Calculations on hexagonal GaPt2Ti (No. 194) with r2SCAN meta-GGA yield an elastic stiffness constant C11 of 312 GPa, an elastic stiffness constant C12 of 160 GPa, an elastic stiffness constant C13 of 133 GPa, an elastic stiffness constant C33 of 324 GPa and an elastic stiffness constant C44 of 36.2 GPa.
Calculations on trigonal Ba3H12Ir2 (No. 164) with r²SCAN shifted to the HSE06 gap + spin-orbit coupling yield an index of refraction at 589 nm for light polarized perpendicular to the c-axis of 2.05 and a refractive index n in the crystallographic c direction at λ = 589 nm of 2.03.